DFT results

crystal; symmetry; case; theory; result
AsLaSeSr; R3m; Sr(3d) photoemission peak, reference: strontium, in space group 225; r2SCAN; "EB measured from E_VBM 132.69 eV; XPS chemical shift -1.51 eV; initial-state contribution to the core-level shift -2.40 eV; screening contribution to the core-level shift 0.89 eV"
triclinic CuWO4; P-1; W 4f core level, reference: tungsten, in space group 229; r2SCAN; "EB measured from E_VBM 33.25 eV; XPS chemical shift 1.85 eV; initial-state contribution to the core-level shift 0.66 eV; screening contribution to the core-level shift 1.19 eV"
wurtzite beryllium oxide; -; Be(1s) photoemission peak, reference: beryllium, in space group 194; r2SCAN; "EB measured from E_VBM 110.34 eV; XPS chemical shift -1.46 eV; initial-state contribution to the core-level shift -4.20 eV; screening contribution to the core-level shift 2.74 eV"
kesterite Cu2ZnGeS4; I-4; Ge 3d core level, reference: germanium, in space group 227; r2SCAN; "EB measured from E_VBM 30.58 eV; XPS chemical shift 1.22 eV; initial-state contribution to the core-level shift 1.10 eV; screening contribution to the core-level shift 0.13 eV"
fresnoite (Ba2O8Si2Ti); -; Ti(2p3/2) photoemission peak; HSE06; EB measured from E_VBM 454.85 eV
Ba3In2O6; I4/mmm; O(1s) photoemission peak, reference: IrO2, in space group 136; r2SCAN; "EB measured from E_VBM 527.75 eV; XPS chemical shift -2.25 eV; initial-state contribution to the core-level shift -3.46 eV; screening contribution to the core-level shift 1.21 eV"
ordered Sb2Se0.75S2.25; P-1; Sb(3d) photoemission peak, reference: antimony, in space group 166; r2SCAN; "EB measured from E_VBM 528.56 eV; XPS chemical shift 0.36 eV; initial-state contribution to the core-level shift -0.34 eV; screening contribution to the core-level shift 0.70 eV"
gamma-indium monoselenide; -; In(3d) photoemission peak, reference: indium, in space group 139; r2SCAN; "EB measured from E_VBM 444.43 eV; XPS chemical shift 0.53 eV; initial-state contribution to the core-level shift -0.23 eV; screening contribution to the core-level shift 0.76 eV"
TlCaCo2Cl8; P-1; Tl 4f core level, reference: thallium, in space group 194; r2SCAN; "EB measured from E_VBM 117.38 eV; XPS chemical shift -0.42 eV; initial-state contribution to the core-level shift -1.86 eV; screening contribution to the core-level shift 1.43 eV"
In2Si2O7 (indium disilicate); C2/m; In(3d5/2) photoemission peak; HSE06; EB measured from E_VBM 439.42 eV
CH4CsN3; Pnma; N 1s core level, reference: TiN, in space group 225; r2SCAN; "EB measured from E_VBM 397.03 eV; XPS chemical shift -0.14 eV; initial-state contribution to the core-level shift -2.41 eV; screening contribution to the core-level shift 2.26 eV"
HfO2; Pca21; O 1s core level, reference: IrO2, in space group 136; r2SCAN; "EB measured from E_VBM 528.06 eV; XPS chemical shift -1.94 eV; initial-state contribution to the core-level shift -3.61 eV; screening contribution to the core-level shift 1.67 eV"